Calculated properties

Compound; Case; Functional; Remark; Thermochemical threshold at 0 K [eV]
formation of the AsH⁺/I⁻ ion pair in electron collisions with free AsHI molecules; -; ωB97M-V//ωB97X-D3(BJ); not checked against measurements; 8.48
dissociative electron attachment to gas-phase VBr producing V⁻ and Br; -; CCSD(T)//ωB97X-D3(BJ); "not checked against measurements; includes a large, rough spin-orbit shift"; 3.17
gas-phase ion-pair formation e⁻ + Mn(MeCp)(CO) → Mn(CO)⁺ + MeCp⁻ + e⁻; -; r²SCAN-D4//ωB97X-D3(BJ); not checked against measurements; 8.74
gas-phase ion-pair formation e⁻ + WCp → W⁺ + Cp⁻ + e⁻; -; CCSD(T)//ωB97X-D3(BJ); "not checked against measurements; some of this molecule's thresholds have a large triples correction; a ground state's spin is unsure; a structure keeps a stray imaginary mode"; 9.26
H⁻ + Si(CF3)⁺ (rearranged) ion-pair channel of gas-phase SiH(CF3) under electron impact; -; PBE0-D3(BJ)//ωB97X-D3(BJ); not checked against measurements; 9.30
gas-phase dissociative ionization e⁻ + Ga(allyl)Me2 → Ga(allyl)Me⁺ + CH3 + 2 e⁻; -; r²SCAN-D4//ωB97X-D3(BJ); not checked against measurements; 8.95
Cl⁺ fragment ion production via e⁻ + SiF2Cl → SiF2 + Cl⁺ + 2e⁻ in the gas phase; -; r²SCAN-D4//ωB97X-D3(BJ); not checked against measurements; 16.02
NiPr2⁺ (rearranged structure) + SiCl2⁻ ion-pair channel of electron collisions with SiCl2(NiPr2) in the gas phase; -; ωB97M-V//ωB97X-D3(BJ); not checked against measurements; 6.06
fragmentation of an isolated GaCl(PH3) molecule into GaCl⁻ and PH3 upon electron attachment; -; r²SCAN-D4//ωB97X-D3(BJ); not checked against measurements; -0.16
gas-phase dissociative ionization e⁻ + Hacnac → CH3NHC(CH)CH3⁺ (rearranged) + CH3CO + 2 e⁻; parent molecule: 4-methylamino-3-penten-2-one; CCSD(T)//ωB97X-D3(BJ); -; 9.25
gas-phase ion-pair formation e⁻ + PMe2(NHMe) → PMe(NHMe)⁺ + CH3⁻ + e⁻; -; CCSD(T)//ωB97X-D3(BJ); not checked against measurements; 9.28
the gas-phase dissociative electron attachment e⁻ + MoMe(CO) → Mo(CO)⁻ + CH3; -; ωB97M-V//ωB97X-D3(BJ); "not checked against measurements; a ground state's spin is unsure; spin-contaminated"; 1.84
gas-phase dissociative ionization e⁻ + Cu(acac)(PH3) → Cu(acac)⁺ + PH3 + 2 e⁻; acac: acetylacetonato; ωB97M-V//ωB97X-D3(BJ); "not checked against measurements; the double hybrid and the other functionals disagree"; 9.03
gas-phase dissociative ionization e⁻ + Sn(OtBu)4 → Sn(OtBu)3 + OtBu⁺ (rearranged) + 2 e⁻; -; r²SCAN-D4//ωB97X-D3(BJ); not checked against measurements; 8.98
the gas-phase dissociative electron attachment e⁻ + EtOH → C2H5⁻ + OH; parent molecule: ethanol; B2GP-PLYP-D3(BJ)//ωB97X-D3(BJ); not checked against measurements; 4.21
gas-phase dissociative electron attachment e⁻ + AlMe3(C2H4) → AlMe2(C2H4)⁻ + CH3; -; CCSD(T)//ωB97X-D3(BJ); not checked against measurements; 1.37
the gas-phase ion-pair formation e⁻ + C2H2 → C2H⁻ + H⁺ + e⁻; parent molecule: acetylene; r²SCAN-D4//ωB97X-D3(BJ); not checked against measurements; 16.29
the gas-phase dissociative ionization e⁻ + InMe3(OMe2) → InMe3 + Me2O⁺ + 2 e⁻; -; ωB97M-V//ωB97X-D3(BJ); not checked against measurements; 10.27
dissociative electron capture by gaseous SF2 to give SF + F⁻; -; PBE0-D3(BJ)//ωB97X-D3(BJ); not checked against measurements; 0.52
the gas-phase dissociative ionization e⁻ + TaCl(OH) → TaCl⁺ + OH + 2 e⁻; -; CCSD(T)//ωB97X-D3(BJ); "not checked against measurements; a ground state's spin is unsure"; 13.11
gas-phase dissociative ionization e⁻ + Ir(hfac)(C2H4)2 → Ir(hfac)(C2H4)⁺ + C2H4 + 2 e⁻; hfac: hexafluoroacetylacetonato; B2GP-PLYP-D3(BJ)//ωB97X-D3(BJ); not checked against measurements; 10.46
the gas-phase dissociative ionization e⁻ + RuMe(CO)2 → RuMe(CO)⁺ + CO + 2 e⁻; -; B2GP-PLYP-D3(BJ)//ωB97X-D3(BJ); not checked against measurements; 9.38
EI fragmentation TaF(NH2) + e⁻ → [NH2]⁺ + TaF + 2e⁻ (gas phase); -; PBE0-D3(BJ)//ωB97X-D3(BJ); "not checked against measurements; a ground state's spin is unsure"; 15.64
dissociative electron capture by gaseous CO(OH)2 to give C(OH)2 + O⁻; parent molecule: carbonic acid; CCSD(T)//ωB97X-D3(BJ); not checked against measurements; 5.26